Within r2SCAN, Hf2RuRh [Pmma] is found to have a computed band gap of 0.00 eV.
CuAl2CrTi2S8 [Cm, no. 8] was studied in HSE06, where its computed band gap equals 1.18 eV.
Within HSE06, Rb2NaPaSe4 [P2/m, no. 10] is found to have a computed band gap of 2.30 eV.
Within HSE06, CsNpBr6 [C2/c, no. 15] is found to have a computed band gap of 1.77 eV.
SrAg2RhF8 [P2/m, no. 10] was studied in r2SCAN, where its computed band gap equals 0.00 eV.
Within r2SCAN, Ni3Sn-type ZrNi3 is found to have a computed band gap of 0.00 eV.
Within r2SCAN+rVV10, Ba5IrBi2 [Pnma, no. 62] is found to have a computed band gap of 0.00 eV.
Within HSE06, TlCr3O8 [P-3, no. 147] is found to have a computed band gap of 3.04 eV.
Within r2SCAN, CoNi4Zn5 [P4/mmm, no. 123] is found to have a computed band gap of 0.00 eV.
quadruple perovskite SmCu3Mn4O12 was studied in r2SCAN+U (remark: 4f levels left out), where its computed band gap equals 0.00 eV.
Within HSE06, post-spinel NaRu2O4 is found to have a computed band gap of 0.00 eV.
Within HSE06, TiV2O7 [Pa-3, no. 205] is found to have a computed band gap of 3.43 eV.
Within HSE06, Ca2Pd6Si [R-3m, no. 166] is found to have a computed band gap of 0.00 eV.
Within HSE06, NbCl5 [P21/c, no. 14] is found to have a computed band gap of 3.44 eV. When NbCl5 (C2/m) is measured, the band gap is 2.7 eV.
Within HSE06, Li7N2At [R3m, no. 160] is found to have a computed band gap of 2.41 eV.
Within r2SCAN+U, AgNiP4O12 [C2/c, no. 15] is found to have a computed band gap of 1.08 eV.
WICl3 [C2/m] was studied in HSE06, where its computed band gap equals 1.17 eV.
Within HSE06, Ag2MoO2F4 [C2/m, no. 12] is found to have a computed band gap of 2.29 eV.
Within r2SCAN, CaAc2PtO6 [P21/c, no. 14] is found to have a computed band gap of 2.88 eV.
NaAgInBr6 [P312, no. 149] was studied in HSE06, where its computed band gap equals 0.00 eV.
Tl2TeS8 [P-1] was studied in HSE06, where its computed band gap equals 1.92 eV.
Within HSE06, LiZrCoGe [F-43m] is found to have a computed band gap of 1.72 eV.
BaCoIO6 [P312, no. 149] was studied in HSE06, where its computed band gap equals 4.14 eV.
Within HSE06, Y2Te5 [Cmcm, no. 63] is found to have a computed band gap of 0.00 eV.